- 4H-carborundum (P6₃mc), Si antisite on the C site, 4H polytype, charge +1, spin 1/2, on the quasi-cubic site of C, about C1 symmetry, nucleus: C with 4 Si at 1.87 to 1.91 Å, 3.11 Å from the atom with the most spin, mean of 2 alike: DFT-HSE06 principal ¹³C hyperfine value (smallest in size) 3.97 MHz, principal ¹³C hyperfine value (middle in size) 4.19 MHz, principal ¹³C hyperfine value (largest in size) 40.5 MHz, core-polarization part of the isotropic ¹³C hyperfine coupling -13.8 MHz
- diamond (carbon), Al substitutional, charge 0, spin 1/2, about C3v symmetry, nucleus: C with 3 C at 1.49 to 1.50 Å and 1 Al at 1.84 Å, with the most spin: DFT-HSE06 principal ¹³C hyperfine value (smallest in size) 1.86 MHz, principal ¹³C hyperfine value (middle in size) 1.86 MHz, principal ¹³C hyperfine value (largest in size) 131 MHz, core-polarization part of the isotropic ¹³C hyperfine coupling -50.4 MHz
- diamond cubic elemental silicon (Fd3̄m), Au-C pair (Au_Si–C_Si), charge -1, spin 1, about C3v symmetry, nucleus: C with 3 Si at 1.92 Å and 1 Au at 2.26 Å, part of the defect, 2.26 Å from the atom with the most spin: DFT-HSE06 principal ¹³C hyperfine value (smallest in size) -4.08 MHz, principal ¹³C hyperfine value (middle in size) -4.08 MHz, principal ¹³C hyperfine value (largest in size) -8.08 MHz, core-polarization part of the isotropic ¹³C hyperfine coupling -0.68 MHz
- beta-trisilicon tetranitride, Al-C pair (Al_Si–C_N), charge +1, spin 1/2, on the N site with 3 Si at a mean 1.73 Å, about C1 symmetry, nucleus: C with 1 N at 1.54 Å, 2 Si at 1.93 Å and 1 Al at 2.26 Å, part of the defect and with the most spin: DFT-HSE06 principal ¹³C hyperfine value (smallest in size) 7.35 MHz, principal ¹³C hyperfine value (middle in size) 9.70 MHz, principal ¹³C hyperfine value (largest in size) 188 MHz, core-polarization part of the isotropic ¹³C hyperfine coupling -68.6 MHz
- low quartz (silicon(IV) oxide), C-Ga pair (C_O–Ga_Si), charge -1, spin 1, about C1 symmetry, nucleus: C with 1 Si at 1.77 Å and 1 Ga at 1.89 Å, part of the defect and with the most spin: DFT-HSE06 principal ¹³C hyperfine value (smallest in size) 30.6 MHz, principal ¹³C hyperfine value (middle in size) 137 MHz, principal ¹³C hyperfine value (largest in size) 142 MHz, core-polarization part of the isotropic ¹³C hyperfine coupling -81.0 MHz